crystal  space group  experiment  theory  remark  result
Ta3Re3Co2B(21-30) surface  P-62m  -  DFT (r2SCAN)  -  surface energy per unit area 3.13 J/m²
rhombohedral InSe(0001) covered by orthorhombic ScAlN2(010) [wurtzite (10-10)]  -  -  r2SCAN+rVV10  -  work per unit area to separate the interface into two free surfaces 0.576 J/m²; minimum interfacial distance 3.08 Å; interface dipole -0.589 eV
cubic SiGe(110) covered by TiSi2(021) [Cmcm]  -  -  r2SCAN+rVV10  this method failed a lab check: work of separation  work per unit area to separate the interface into two free surfaces 2.02 J/m²
CoNiSi4  R-3m  -  DFT (r2SCAN)  -  energy released on reaction with solid Cu 0.02 eV per Cu atom; weight gain in the first step of copper uptake 221.1 %
Ta(110) deposited on Sr-terminated SrHfO3(010)  -  -  r2SCAN+rVV10  -  interlayer distance at the interface 2.46 Å
tetragonal PbTiO3(100) covered by cubic CsCl(110)  -  -  r2SCAN+rVV10  -  work per unit area to separate the interface into two free surfaces 0.623 J/m²; minimum interfacial distance 2.68 Å; interface dipole -1.16 eV
Co/GaP(110) interface  -  -  r2SCAN with HSE06 band edges  this method failed a lab check: a barrier's change between two contacts on one III–V crystal; this method failed a lab check: a barrier's change between two nitrides or other such compounds on Si or Ge  electron injection barrier 1.15 eV; hole injection barrier 1.09 eV
tetragonal HfSiO4(100) covered by tetragonal Sn(101)  -  -  r2SCAN+rVV10  -  minimum interfacial distance 2.27 Å; interface dipole -0.350 eV
cubic CaO(100) covered by cubic LaCd(100)  -  -  r2SCAN+rVV10  -  minimum interfacial distance 2.33 Å; interface dipole 1.60 eV
tetragonal Mo2N(001) covered by hexagonal WC(10-10)  -  -  r2SCAN+rVV10  -  work per unit area to separate the interface into two free surfaces 4.35 J/m²; minimum interfacial distance 2.00 Å; contact potential difference 1.80 eV
P41212 SiO2(001) on P63/mmc InSe(0001), fit 2  -  -  r2SCAN+rVV10  -  work per unit area to separate the interface into two free surfaces 0.486 J/m²; minimum interfacial distance 2.13 Å; interface dipole 2.39 eV
CdSe/ZnTe on ZnTe(001)  -  the interface of ZnTe with CdSe: conduction band offset = 1.35 eV (ZnTe's edge is the higher, film), valence band offset = 0.64 eV (ZnTe's edge is the higher, film)  HSE06 + SOC  -  conduction band discontinuity ΔEc (positive if higher in ZnTe) 1.38 eV; valence band discontinuity ΔEv (positive if higher in CdSe) -0.768 eV; calculated Eg(CdSe) 1.38 eV; calculated Eg(ZnTe) 1.99 eV
cubic CsF(110) covered by orthorhombic InGaN2(100) [wurtzite (11-20)]  -  -  r2SCAN+rVV10  -  work per unit area to separate the interface into two free surfaces 0.843 J/m²; minimum interfacial distance 2.15 Å; interface dipole 2.85 eV
CaCu2O4  I41/a  -  r2SCAN+U  -  bulk modulus K 131 GPa
interface of GaSb0.75As0.25 with Al0.9375In0.0625As grown on In0.297Ga0.703As(110)  -  -  HSE06 + SOC  -  conduction band discontinuity ΔEc (positive if higher in Al0.9375In0.0625As) 0.126 eV; valence band discontinuity ΔEv (positive if higher in GaSb0.75As0.25) 1.33 eV; calculated Eg(GaAs0.25Sb0.75) 0.465 eV; calculated Eg(In0.0625Al0.9375As) 1.92 eV
Zn4SiP4  P-4m2  -  DFT (r2SCAN)  -  mean atomic volume 18.4 A^3/atom
P63/mmc Ti(0001) on R-3m NiCl2(0001)  -  -  r2SCAN+rVV10 with HSE06 band edges  this method failed a lab check: a barrier's change between two metals on one substrate  electron injection barrier 1.17 eV; hole injection barrier 3.06 eV
Fm-3m Ir(111) on Pnma TiSi(001)  -  -  r2SCAN+rVV10  -  work per unit area to separate the interface into two free surfaces 4.66 J/m²; minimum interfacial distance 2.29 Å; contact potential difference 1.58 eV
cubic SrF2(110)/tetragonal BaSrTi2O6(100) [perovskite (110)] junction  -  -  r2SCAN+rVV10 with HSE06 band edges  -  valence band discontinuity ΔEv (positive if higher in SrF2) -3.01 eV; conduction band discontinuity ΔEc (positive if higher in SrF2) 2.75 eV
orthorhombic ScAlN2(010) [wurtzite (10-10)] covered by cubic GaP(110), fit 2  -  -  r2SCAN+rVV10  -  work per unit area to separate the interface into two free surfaces 1.39 J/m²; minimum interfacial distance 1.79 Å; interface dipole 2.93 eV
Mg/BeTe(110) interface  -  -  DFT (r2SCAN)  -  interfacial energy σ -0.197 J/m²
interface of Ga0.5625In0.4375As with Al0.5In0.5P grown on GaAs(001)  -  -  HSE06 + SOC  -  conduction band discontinuity ΔEc (positive if higher in Al0.5In0.5P) 0.498 eV; valence band discontinuity ΔEv (positive if higher in Ga0.5625In0.4375As) 0.907 eV; calculated Eg(In0.4375Ga0.5625As) 0.760 eV; calculated Eg(In0.5Al0.5P) 2.16 eV
interface of In0.4375Ga0.5625As0.4375Sb0.5625 with In0.1875Al0.8125As0.125Sb0.875 grown on InAs(001)  -  -  HSE06 + SOC  -  conduction band discontinuity ΔEc (positive if higher in In0.1875Al0.8125As0.125Sb0.875) 0.904 eV; valence band discontinuity ΔEv (positive if higher in In0.4375Ga0.5625As0.4375Sb0.5625) 0.161 eV; calculated Eg(In0.4375Ga0.5625As0.4375Sb0.5625) 0.307 eV; calculated Eg(In0.1875Al0.8125As0.125Sb0.875) 1.37 eV
orthorhombic ZrGe2(010) contact on trigonal ZrS2(0001)  -  -  r2SCAN+rVV10 with HSE06 band edges  this method failed a lab check: a barrier's change between two metals on one substrate  electron injection barrier 0.218 eV; hole injection barrier 1.45 eV